Within CCSD(T) with measured sublimation enthalpies, the reaction Ru(EtCp)(dmpd)(g) + 4 CH3CH(CH3)OH(g) → Ru(s) + 4 CH3C(CH3)O(g) + 7 C2H4(g) (dmpd: 2,4-dimethylpentadienyl) is found to have a reaction enthalpy at 298 K of 4.92 eV.
the reaction Sc(N(CH3)2)3(g) + 3 [Al(CH3)2Cl]2(g) + 3 H2(g) → Al3Sc(s) + 3 Al(CH3)Cl2(g) + 3 HCN(g) + 12 CH4(g) was studied in ωB97M-V with measured sublimation enthalpies and rev-vdW-DF2's formation energy of the solid (remark: this method missed its lab check), where its reaction enthalpy at 298 K equals 1.22 eV.
the reaction 1/2 [RhCl(PF3)2]2(g) + 1/2 SiH4(g) → Rh(s) + 2 PF3(g) + 1/2 SiCl2(g) + H2(g) was studied in ωB97M-V with measured sublimation enthalpies (remark: this method missed its lab check), where its reaction enthalpy at 298 K equals 0.49 eV.
the reaction MoO2(acac)2(g) + 15/16 (CH3)3CNH2(g) → Mo(s) + 19/8 CH3CCC(CH3)O(g) + 15/16 CH3CN(g) + 29/8 H2O(g) (acac: acetylacetonate) was studied in CCSD(T) with measured sublimation enthalpies, where its reaction enthalpy at 298 K equals 6.19 eV.
the reaction TaF5(g) + 13/2 SiH3Cl(g) → TaSi2(s) + 5/4 SiF4(g) + 13/4 SiH2Cl2(g) + 13/2 H2(g) was studied in CCSD(T) with measured sublimation enthalpies and rev-vdW-DF2's formation energy of the solid, where its reaction enthalpy at 298 K equals -3.96 eV.
Within ωB97M(2) with measured sublimation enthalpies and rev-vdW-DF2's formation energy of the solid, the overall reaction Ni(CO)4(g) + 4 SiH3Cl(g) = NiSi2(s) + 2 SiCl2(g) + 4 CO(g) + 6 H2(g) (remark: the same calculation in ωB97M-V missed its lab check) is found to have a reaction enthalpy at 298 K of 5.50 eV.
Within ωB97M-V with measured sublimation enthalpies and rev-vdW-DF2's formation energy of the solid, the reaction 3 MoH2Cp2(g) + SiH3CH3(g) → Mo3Si(s) + 31/5 CpH(g) + 12/5 H2(g) (remark: this method missed its lab check) is found to have a reaction enthalpy at 298 K of -1.63 eV.
Within ωB97M(2) with measured sublimation enthalpies and rev-vdW-DF2's formation energy of the solid, the reaction 2 Co(tmeda)Cl2(g) + SiHCl3(g) + 3 H2(g) → Co2Si(s) + 2 tmeda(g) + 7 HCl(g) (tmeda: tetramethylethylenediamine) (remark: the same calculation in ωB97M-V missed its lab check) is found to have a reaction enthalpy at 298 K of 3.95 eV.
the reaction Ir(MeCp)(chd)(g) + 24 H2O(g) → Ir(s) + 12 CO2(g) + 63/2 H2(g) (chd: 1,3-cyclohexadiene) was studied in CCSD(T) with measured sublimation enthalpies, where its reaction enthalpy at 298 K equals 9.85 eV.
the reaction NbCp(CO)4(g) + 2 SiH3CH3(g) → NbSi2(s) + 5/3 CH3CCH(g) + 4 CO(g) + 7/6 H2(g) + 2 CH4(g) was studied in ωB97M-V with measured sublimation enthalpies and rev-vdW-DF2's formation energy of the solid (remark: this method missed its lab check), where its reaction enthalpy at 298 K equals 1.44 eV.
Within ωB97M(2) with measured sublimation enthalpies and rev-vdW-DF2's formation energy of the solid, the reaction Rh(CH2CHCH2)3(g) + 3 AlH(CH3)2(g) → RhAl(s) + 2 Al(CH3)3(g) + 3 CH3CHCH2(g) (remark: the same calculation in ωB97M-V missed its lab check) is found to have a reaction enthalpy at 298 K of -5.12 eV.
Within ωB97M-V with measured sublimation enthalpies and rev-vdW-DF2's formation energy of the solid, the reaction Pt(CH3)2(cod)(g) + 2 SiH3Cl(g) → PtSi(s) + SiCl2(g) + 4 C2H2(g) + 5 H2(g) + 2 CH3(g) (cod: 1,5-cyclooctadiene) (remark: this method missed its lab check) is found to have a reaction enthalpy at 298 K of 11.13 eV.